Calculated properties

Q: What does LDA (VWN) give for Mg2ZnO3 (I4/mmm, #139) (+1.6% uniaxial deformation along [100])?
A: The computed smallest direct gap is 3.224 eV.

Task: estimate the HSEsol result for a nanosheet of ScSbSeTe2.
Answer: computed smallest direct gap 1.328 eV